DFT results

Q: What does rSCAN give for tetragonal LiCsSe in #129?
A: The θD from elastic constants is 186.1 K.